{"formula": "Nb2Ru5Ta", "sg": "Pbam", "xc": "r2SCAN", "density of states within about 0.4 eV of the Fermi level [states/eV per atom]": 0.501}